Calculated properties

We ran r2SCAN+rVV10 on Zn2SnGeN4 (230) [Pc] (remark: may be polar) and found that its γ_surf is 2.04 J/m^2.

When LuZnGaO4 (100) [P21/c] is calculated with r²SCAN, the γ_surf is 0.66 J/m^2.

We ran r²SCAN on Al8B4C3 (11-20) [R-3c] and found that its γ_surf is 1.44 J/m^2.

We ran r²SCAN on the (031) surface of IrPd8Au3Sn12 [P2/m] and found that its γ_surf is 0.89 J/m^2.